Relaxed structures from a DFT study of a Ga vacancy near the interface of SiO2 on the polar faces of Al0.25Ga0.75N

They can include metastable forms and reference structures, such as a clean host or a free molecule. Learned potentials proposed many of the starting structures, and made any amorphous part.

A periodic cell (Al40Ga117H12N150O146Si66, charge -2, net moment 1 μB), relaxed in HSE06:
531
Lattice="11.0371 11.4701 0 -11.9201 11.4701 0 0.8757 -0.6175 24.9292" pbc="T T T"
N 2.284 8.84 0.449
N 1.844 20.306 0.415
N -2.998 7.176 0.502
N -3.445 18.654 0.49
N -6.873 11.047 0.567
N 4.602 11.057 0.595
N -2.09 4.151 0.686
N 3.275 5.718 0.714
N 0.144 6.441 0.705
N -6.069 7.923 0.678
N 5.408 7.93 0.685
N -2.541 15.627 0.679
N -5.7 16.361 0.74
N 5.787 16.356 0.745
N 2.839 17.182 0.713
N -0.298 17.917 0.701
N 1.015 3.376 0.847
N -0.741 9.561 0.845
N -3.72 10.316 0.845
N 7.765 10.321 0.837
N -1.196 21.035 0.806
N -1.112 1.125 0.925
N -10.069 11.864 0.861
N 1.415 11.881 0.873
N -1.573 12.608 0.934
N -4.726 13.369 0.87
N 6.77 13.372 0.872
N -7.815 14.176 0.936
N 0.572 14.861 0.85
N 3.674 14.161 0.961
Ga -1.2 7.706 1.237
Ga -7.419 9.288 1.2
Ga 4.077 9.293 1.216
Ga -8.224 12.313 1.24
Ga -3.913 16.883 1.245
Ga -1.636 19.199 1.239
Ga -0.334 4.68 1.347
Ga -3.461 5.396 1.256
Ga 1.901 7.028 1.265
Ga -4.283 8.504 1.306
Ga 7.205 8.516 1.306
Al 1.032 10.062 1.283
Ga -5.161 11.547 1.345
Ga 6.339 11.554 1.349
Ga 3.283 12.315 1.315
Ga -0.787 16.173 1.333
Ga 1.46 18.513 1.273
Al 0.581 21.513 1.337
Ga 2.751 3.97 1.424
Al 4.997 6.17 1.371
Al -2.016 10.854 1.427
Al 9.477 10.853 1.435
Ga 8.569 13.849 1.418
Ga -2.94 13.866 1.401
Ga 2.327 15.444 1.424
Al 4.56 17.634 1.369
Al 0.127 13.126 1.46
Ga -6.047 14.638 1.497
Ga 5.454 14.633 1.503
Al 0.591 1.632 1.552
N 0.604 21.224 3.124
N -3.472 5.448 3.237
N 1.945 7.024 3.249
N -1.236 7.737 3.209
N -4.347 8.477 3.249
N 7.124 8.484 3.246
N -7.393 9.197 3.201
N 4.077 9.225 3.215
N 1.074 9.985 3.199
N -7.978 12.394 3.186
N -3.924 16.91 3.228
N 1.529 18.411 3.249
N -1.7 19.165 3.202
N 0.531 1.748 3.339
N -0.348 4.741 3.282
N 4.977 6.222 3.27
N -2.065 10.798 3.298
N 9.415 10.791 3.3
N -5.176 11.548 3.293
N 6.3 11.554 3.296
N 3.256 12.315 3.286
N 0.155 13.112 3.321
N -2.986 13.875 3.341
N 8.481 13.879 3.349
N -0.783 16.152 3.275
N 4.546 17.67 3.269
N 2.775 4.024 3.353
N -6.044 14.682 3.406
N 5.433 14.671 3.412
N 2.342 15.442 3.356
Ga -0.729 9.507 3.849
Ga -0.301 17.959 3.843
Al 1.89 20.201 3.846
Ga -1.116 20.985 3.818
Ga -1.133 1.133 3.902
Ga 0.98 3.433 3.933
Ga -2.105 4.201 3.909
Al 3.229 5.758 3.903
Ga 0.133 6.497 3.868
Ga -2.994 7.214 3.881
Al -6.085 7.968 3.85
Al 5.396 7.988 3.854
Al 2.356 8.76 3.874
Ga -3.848 10.265 3.895
Ga 7.647 10.276 3.894
Ga -6.935 10.959 3.915
Ga 4.55 11.014 3.908
Ga 1.48 11.798 3.87
Ga -1.634 12.598 3.909
Ga 3.654 14.115 3.94
Ga -7.853 14.173 3.949
Ga 0.559 14.911 3.933
Ga -2.562 15.683 3.908
Al -5.633 16.449 3.91
Al 5.856 16.436 3.914
Al 2.804 17.189 3.902
Ga -3.44 18.687 3.871
Ga -4.754 13.34 3.954
Ga 6.742 13.341 3.958
N 3.201 5.762 5.808
N 0.152 6.468 5.844
N -2.993 7.241 5.832
N -6.094 8.011 5.762
N 5.376 8.021 5.766
N 2.368 8.738 5.802
N -0.743 9.515 5.797
N -3.89 10.301 5.848
N 7.575 10.303 5.85
N 1.459 11.808 5.82
N -1.644 12.585 5.842
N 9.816 12.586 5.841
N -5.633 16.443 5.805
N 5.85 16.435 5.81
N 2.767 17.203 5.805
N -0.289 17.91 5.825
N -3.447 18.705 5.822
N 1.937 20.176 5.788
N -1.196 20.97 5.78
N 0.963 3.485 5.871
N -2.072 4.219 5.861
N -6.908 10.99 5.866
N 4.557 11.002 5.875
N -4.769 13.307 5.889
N 6.702 13.307 5.894
N -7.837 14.133 5.876
N 3.636 14.111 5.882
N 0.52 14.914 5.866
N -2.517 15.683 5.855
Ga 0.554 1.655 6.399
Al -0.333 4.708 6.441
Al 1.893 6.98 6.413
Ga -1.217 7.74 6.434
Al -7.38 9.234 6.419
Al 4.108 9.247 6.432
Ga 1.017 10.023 6.429
Ga -2.092 10.785 6.415
Ga 9.393 10.786 6.392
N -10.009 11.813 6.404
Ga 0.129 13.097 6.44
Ga -2.981 13.871 6.435
Ga 8.5 13.868 6.431
Ga 2.306 15.42 6.45
Al -0.775 16.166 6.432
Al 1.454 18.433 6.393
Ga -1.66 19.202 6.404
Ga 0.574 21.469 6.38
Ga 2.738 3.961 6.452
Ga -3.433 5.457 6.502
Ga 4.975 6.245 6.493
Ga -4.341 8.499 6.474
Ga 7.14 8.505 6.469
Al -5.187 11.549 6.455
Al 6.288 11.554 6.459
Ga -8.218 12.322 6.464
Ga 3.226 12.308 6.463
Ga -6.059 14.661 6.478
Ga 5.418 14.653 6.481
Ga -3.88 16.932 6.498
Ga 4.536 17.706 6.492
N -0.346 4.691 8.327
N 1.894 6.96 8.321
N -7.337 9.203 8.329
N 4.135 9.219 8.348
N -2.094 10.774 8.348
N 9.363 10.774 8.329
N -5.184 11.566 8.345
N -0.781 16.127 8.319
N 1.454 18.393 8.301
N -1.717 19.19 8.35
N 0.514 1.661 8.379
N 2.779 3.92 8.391
N -1.255 7.763 8.377
N -4.382 8.474 8.439
N 7.087 8.473 8.435
N 1.014 10.079 8.402
N 6.264 11.577 8.355
N 3.186 12.349 8.43
N 0.152 13.053 8.382
N -2.987 13.856 8.353
N 8.464 13.871 8.352
N -6.083 14.704 8.433
N 5.372 14.697 8.44
N 2.331 15.376 8.39
N -3.931 16.899 8.45
N 0.534 21.445 8.422
N -3.491 5.44 8.457
N 5.022 6.239 8.49
N -8.2 12.373 8.474
N 4.579 17.7 8.489
Al -10.049 11.835 8.56
Ga 0.074 6.47 8.921
Ga 2.346 8.751 8.897
Ga -1.664 12.573 8.94
Ga 9.798 12.582 8.924
Al 3.637 14.145 8.94
Al -7.822 14.164 8.944
Ga -0.365 17.928 8.905
Ga 1.907 20.19 8.87
Ga 0.982 3.403 9.014
Ga -2.106 4.165 9.003
Ga 3.24 5.679 9.034
Ga -0.783 9.527 9.008
Ga -3.867 10.276 8.977
Ga 7.601 10.279 8.963
Ga -6.927 10.998 8.983
Ga 4.526 11.02 8.995
Al 1.449 11.839 8.965
Ga -4.755 13.369 9.002
Ga 6.718 13.377 9.004
Ga 0.547 14.863 9.011
Ga -2.549 15.633 9.002
Ga 2.795 17.144 9.03
Ga -1.265 20.965 8.962
Ga -3.013 7.227 9.086
Al -6.091 7.991 9.129
Al 5.386 7.997 9.136
Al -5.634 16.417 9.135
Al 5.841 16.416 9.136
Ga -3.463 18.69 9.076
N 0.112 6.498 10.841
N -10.074 11.849 10.754
N -1.67 12.585 10.843
N 9.779 12.583 10.828
N -7.868 14.172 10.8
N 3.605 14.17 10.795
N -0.33 17.96 10.828
N 1.865 20.166 10.828
N -2.083 4.107 10.921
N 2.303 8.7 10.853
N -3.854 10.293 10.892
N 7.616 10.289 10.88
N 1.458 11.843 10.913
N -4.7 13.367 10.94
N 6.771 13.377 10.948
N -2.526 15.573 10.919
N -1.249 21.011 10.949
N 0.96 3.323 10.96
N 3.166 5.723 11.026
N -2.988 7.229 11.028
N -0.764 9.567 10.999
N -7.002 10.976 10.975
N 4.478 11 10.99
N 0.514 14.78 10.958
N 2.718 17.194 11.026
N -3.443 18.695 11.018
N -6.159 8.055 11.1
N 5.306 8.068 11.115
Ga -8.296 12.366 11.098
N -5.637 16.394 11.096
N 5.839 16.396 11.105
Ga 0.559 21.529 11.096
Al 1.831 6.949 11.175
Al 1.383 18.434 11.182
Ga 1.037 10.037 11.34
Ga 3.26 12.409 11.325
Al 0.495 1.531 11.426
Ga -0.313 4.672 11.502
Ga -2.125 10.84 11.506
Ga 9.356 10.835 11.476
Ga -5.212 11.588 11.512
Ga 6.295 11.586 11.504
Al 0.049 13.02 11.504
Al -2.945 13.833 11.526
Al 8.537 13.835 11.525
Ga -0.761 16.15 11.497
Ga -6.123 14.539 11.602
Ga 5.357 14.548 11.596
Ga 2.711 3.866 11.667
Ga -3.344 5.401 11.679
Ga -1.203 7.728 11.711
Ga -4.302 8.537 11.653
Ga 7.177 8.538 11.653
Al -7.563 9.28 11.684
Al 3.916 9.303 11.69
Ga 2.263 15.356 11.657
Ga -3.792 16.873 11.675
Ga -1.652 19.205 11.692
Ga 4.947 6.215 11.795
Ga 4.501 17.694 11.799
O 0.233 0.985 13.066
O -0.215 12.44 13.124
O -6.61 13.629 13.127
O 4.782 13.591 13.102
H 2.779 3.788 13.192
O -0.081 5.186 13.225
H -0.968 7.884 13.223
O -8.451 9.338 13.219
O 2.928 9.533 13.195
O -2.618 13.62 13.219
O 8.858 13.625 13.218
H 2.32 15.226 13.181
O -0.513 16.638 13.225
H -1.421 19.333 13.205
O -5.017 11.35 13.269
O 6.464 11.362 13.267
O -2.756 5.284 13.393
O -3.926 8.907 13.414
O 7.548 8.919 13.411
O -3.186 16.772 13.382
O 5.006 6.158 13.629
O 9.088 11.062 13.638
O 4.529 17.647 13.635
O -2.4 11.059 13.664
Si -1.622 12.571 13.912
Si 9.878 12.572 13.873
Si -3.973 10.397 14
Si 7.522 10.413 13.99
Si -1.358 5.251 14.19
Si -1.795 16.735 14.185
Si -6.545 13.831 14.712
Si 4.882 13.798 14.701
Si -8.298 9.24 14.833
Si 3.138 9.248 14.798
O -5.449 15.03 14.916
O 6.015 14.961 14.922
Si 4.263 6.33 15.046
O 3.401 7.689 15.003
O 4.448 10.107 15.104
O -7.106 10.272 15.1
Si 3.849 17.797 15.087
O -1.206 4.006 15.21
O 3.128 5.18 15.244
O -1.327 6.552 15.195
O -8.053 14.147 15.23
O 3.385 14.166 15.206
O -1.672 15.488 15.209
O 2.667 16.68 15.249
O -1.753 18.032 15.194
O 3.105 19.209 15.221
O -0.777 1.455 15.405
O -1.248 12.944 15.439
O -4.472 10.472 15.541
O 7.035 10.502 15.537
O 5.324 12.537 15.6
O -6.046 12.603 15.635
O 1.273 3.196 15.657
O 0.806 14.694 15.672
Si 2.801 3.714 15.839
O -9.592 9.555 15.787
O 1.9 9.579 15.812
Si 2.336 15.211 15.838
Si -5.967 11.025 15.93
Si 5.517 10.975 15.923
Si -0.298 2.924 15.958
O -3.572 5.513 16.033
Si -0.766 14.421 15.977
O -4.032 17.046 16.017
Si -4.66 15.543 16.215
Si 6.827 15.478 16.218
O -6.177 6.322 16.386
O 5.233 6.435 16.381
Si -2.42 6.648 16.361
Si -2.855 18.146 16.352
O -2.78 8.235 16.59
O 8.711 8.26 16.577
O -0.536 9.679 16.703
O -0.974 21.172 16.706
O -3.629 14.445 16.796
O 7.873 14.384 16.78
Si 1.01 9.419 17.166
Si 0.574 20.892 17.153
O 3.042 3.81 17.415
Si -1.975 9.386 17.416
Si 9.513 9.401 17.417
O 2.612 15.28 17.409
O 5.724 15.593 17.407
O -5.79 15.676 17.374
O -0.685 2.994 17.543
O -6.325 10.671 17.455
O 5.16 10.657 17.455
O -1.151 14.507 17.561
O -2.869 10.712 17.723
O 8.603 10.714 17.73
Si 5.732 5.718 17.772
O -1.851 6.2 17.81
Si 5.324 17.11 17.796
O -2.311 17.681 17.806
O 1.121 7.972 17.941
O 0.669 19.446 17.936
Si -2.215 2.909 18.104
Si -2.685 14.418 18.118
O -9.967 10.57 18.21
O 1.493 10.567 18.227
O -4.405 6.219 18.609
O 7.05 6.276 18.591
Si 3.208 4.635 18.769
O 4.484 5.64 18.783
Si 2.767 16.099 18.768
O 4.068 17.069 18.798
O -1.55 8.903 18.906
O -2.849 13.048 18.937
O -1.99 20.375 18.904
O 1.916 5.584 18.975
Si -2.875 5.741 18.981
Si -6.414 11.083 19.006
Si 5.066 11.081 19.003
O 8.649 13.031 18.952
O 1.486 17.061 18.957
Si -3.347 17.248 18.976
O -2.677 4.132 19.077
Si -3.355 11.528 19.064
Si 8.125 11.519 19.077
O -3.157 15.635 19.095
O -7.355 12.398 19.167
O 4.111 12.387 19.155
Si 1.47 7.103 19.291
Si 1.023 18.575 19.281
O -4.918 11.529 19.367
O 6.558 11.535 19.371
Si -10.159 11.123 19.732
O 3.444 3.461 19.838
O -6.918 9.766 19.833
O 4.562 9.767 19.835
Si 1.314 11.114 19.752
O 2.976 14.918 19.835
O 2.149 1.208 19.93
O 2.71 7.858 19.994
O 1.703 12.667 19.952
O 2.258 19.33 19.991
Si 3.181 13.344 20.096
Si -8.295 13.352 20.098
Si -1.436 9.83 20.235
Si 10.055 9.833 20.233
O -0.205 10.859 20.195
O 11.273 10.875 20.162
O -2.423 6.45 20.35
O 0.222 6.907 20.33
O -2.888 17.958 20.342
O -0.23 18.352 20.312
O -2.721 10.778 20.354
O 8.754 10.762 20.364
Si -8.127 9.143 20.726
Si 3.357 9.142 20.73
O -9.244 10.308 20.779
O 2.236 10.301 20.794
Si -1.17 7.121 21.119
Si -1.613 18.595 21.109
O -1.319 8.712 21.372
O -1.723 20.187 21.367
O -7.592 13.376 21.544
O 3.904 13.38 21.531
O -6.142 11.222 22.11
O 5.322 11.217 22.121
O -7.815 8.675 22.254
O 3.661 8.678 22.261
O -1.304 6.476 22.631
Si -6.689 12.628 22.628
Si 4.798 12.636 22.625
O -1.76 17.946 22.62
O -5.302 8.619 23.143
O 5.355 4.209 23.224
O 1.575 7.309 23.243
O 6.156 8.635 23.164
O 4.912 15.65 23.233
O 1.133 18.774 23.215
O 0.005 4.267 23.29
O 2.759 4.718 23.328
O -0.437 15.739 23.293
O 2.317 16.173 23.339
O -1.277 1.919 23.379
O -2.696 4.103 23.382
O -4.055 6.254 23.396
O -5.494 13.415 23.39
O -1.723 13.391 23.376
O 5.996 13.407 23.393
O -3.147 15.566 23.369
O -4.505 17.739 23.395
O 1.544 0.876 23.47
O 4.684 6.617 23.541
O 8.739 8.347 23.545
Ga -5.47 10.35 23.528
Ga 6.008 10.367 23.547
O 1.093 12.341 23.509
O 4.26 18.064 23.525
Si 2.249 19.862 23.549
O -2.731 8.328 23.564
Si 2.704 8.383 23.558
O -9.491 9.868 23.627
O -1.154 10.354 23.648
O 10.313 10.375 23.6
O -3.727 10.897 23.572
O 7.741 10.913 23.583
Ga 1.19 5.566 23.688
Si -2.505 6.745 23.694
O 2.005 9.866 23.672
Ga -4.907 15.192 23.728
Ga 6.58 15.188 23.734
Ga 0.754 17.045 23.684
Si -2.953 18.238 23.686
Si -1.27 3.457 23.803
Si 4.204 5.085 23.845
Si -5.316 7.224 23.832
Si 6.157 7.235 23.841
O -7.805 12.109 23.758
O 3.668 12.137 23.754
Si -1.718 14.934 23.794
Si 3.766 16.542 23.845
Ga -0.19 0.603 23.898
Ga -0.653 12.068 23.888
Si -2.627 9.852 24.01
Si 8.857 9.87 24.001
Si -9.233 11.405 24.041
Si 2.263 11.415 24.047
H -0.38 20.521 24.719
H 1.915 2.723 24.754
H 0.082 9.041 24.755
H -3.896 12.723 24.776
H 7.608 12.723 24.778
H 1.477 14.225 24.756
H -6.845 13.628 24.856
H 4.648 13.583 24.879
